DFT results

compound & case & functional & remark & energy of the transition state less that on the clean surface, both relative to the gas [eV] \\
\hline
bond cleavage in N$_2$H$_4$* to yield NH$_2$NH* and H* on Ru(0001) with an acetylacetonate adlayer of 1.9 ligands nm⁻² & 1.59 nm² cell, acac: acetylacetonate & RPBE//rev-vdW-DF2 & the barrier may be far too high, as the path may not begin at the reactant's lowest pose; the clean surface's cell may differ in width & 0.37 \\
loss of one F atom from adsorbed MoF$_6$ to the Mo(110) surface, leaving MoF$_5$* and F*, at a NH precoverage of 10.7 per nm² & 1.12 nm² cell & rev-vdW-DF2 & this method missed its lab check on clean surfaces' barriers; DFT didn't follow the whole path; the clean surface's value is doubtful; it binds differently on the clean surface & 0.20 \\